First-principles data

Compound, Case, Theory, Remark, Result
wurtzite-type Al₀.₆₇Sc₀.₃₃N containing Ge at 6.25% of cation sites and charge-balancing cation vacancies at 2.08% of cation sites, "no applied stress, one quasirandom Al₂₈Sc₁₆Ge₃N₄₈ supercell, lowest-energy route found for polarity inversion of 48 f.u., path unconstrained", LDA, not checked against measurements, polarisation switching barrier 59.5 meV per formula unit
"polar o-phase ZrO₂ with Ce on 12.5% of cation sites, the dopants occupying neighbouring cation planes one after another, perpendicular to the Pca2_1 c axis", "homogeneous switching via polar/spacer layer exchange, stress-free Zr₂₈Ce₄O₆₄ cell", HSE06 on r²SCAN+rVV10 geometries, not checked against measurements, polarisation switching barrier 18.3 meV per formula unit
"Al,Ce-codoped polar orthorhombic (Pca2_1) ZrO₂ with Al on 6.25% and Ce on 3.12% of the cation sites and compensating vacancies on 1.56% of the O sites", "zero stress, single Zr₂₉Al₂CeO₆₃ SQS, homogeneous polarization switching via the tetragonal phase", LDA, not checked against measurements, "polarisation switching barrier 26.3 meV per formula unit; energy of the switched state referenced to the as-built state, dopants staying on the same sites 18.1 meV per formula unit; switched charge density along c divided by two (P_s) 46.6 μC cm⁻²"
B-doped wurtzite AlN with B on 8.33% of cation sites, "Al₄₄B₄N₄₈ SQS (one configuration), (0001) film strained biaxially by 0%, homogeneous +P to -P or reverse switching through the layered hexagonal structure", GGA-PBEsol, not checked against measurements, "polarisation switching barrier 373.6 meV per formula unit; energy of the switched state referenced to the as-built state, dopants staying on the same sites 0.0 meV per formula unit"
polar orthorhombic HfO₂ containing Si on 3.12% of cation sites and uncompensated V_O on 3.12% of O sites, "fully relaxed, one Hf₃₁SiO₆₂ SQS, uniform shift-across (SA) switching path through Pbcm, O passing through the cation planes", r²SCAN+rVV10, not checked against measurements, "polarisation switching barrier 163.3 meV per formula unit; energy of the switched state referenced to the as-built state, dopants staying on the same sites 13.2 meV per formula unit; switched charge density along c divided by two (P_s) 72.2 μC cm⁻²"
Pca2₁ ZrO₂, "coherent (nucleation-free) switching with polar-spacer role reversal, (001) film, -3% biaxial strain", LDA, not checked against measurements, polarisation switching barrier 39.1 meV per formula unit; switched charge density along c divided by two (P_s) 64.9 μC cm⁻²
"cation–anion codoped Pca2₁ ZrO₂ (Al on 3.12% of cation sites, F on 1.56% of anion sites)", "stress-free cell, one SQS of composition Zr₃₁AlO₆₃F, uniform +P to -P reversal, polar ↔ spacer layers", GGA-PBEsol, not checked against measurements; another path to the same state is lower, polarisation switching barrier 93.8 meV per formula unit
"Mg-substituted wurtzite GaN, 6.25% on cation sites, with 2.08% of N sites vacant to compensate", "zero external stress, single Ga₄₅Mg₃N₄₇ SQS cell, concerted ferroelectric switching via layered hexagonal geometry", GGA-PBEsol, not checked against measurements, "polarisation switching barrier 400.7 meV per formula unit; energy of the switched state referenced to the as-built state, dopants staying on the same sites -1.0 meV per formula unit"